Computed values

Compound; Space group; System; Functional; Result
monoclinic HfO2; P21/c; Sc_Hf–Mg_Hf pair, charge 0, spin 1/2, about C1 symmetry, nucleus: Mg with 7 O at 2.00 to 2.44 Å, part of the defect, 2.44 Å from the atom with the most spin; r2SCAN on HSE06 geometries; spin-up minus spin-down electron count in the atom's Voronoi cell 0.002 electrons
4H-SiC; P63mc; Mg_Si–As_Si pair, 4H polytype, charge 0, spin 1/2, on the quasi-cubic site of Si and the quasi-cubic site of Si, about C1 symmetry, nucleus: Si with 4 C at 1.87 to 1.89 Å, 1.87 Å from the atom with the most spin; HSE06; "spin-up minus spin-down electron count in the atom's Voronoi cell 0.005 electrons; s-orbital spin population in the atom's PAW sphere -0.003 electrons; p contribution to the site's PAW-sphere spin magnetisation -0.008 electrons; d-orbital spin population in the atom's PAW sphere 0.011 electrons"
Si; -; Ga_Si–Au_Si pair, charge -1, spin 1/2, about Cs symmetry, nucleus: Si with 4 Si at 2.32 to 2.36 Å, 4.69 Å from the atom with the most spin, mean of 2 alike; HSE06; "spin-up minus spin-down electron count in the atom's Voronoi cell 0.016 electrons; s-orbital spin population in the atom's PAW sphere 0.002 electrons; p contribution to the site's PAW-sphere spin magnetisation 0.007 electrons"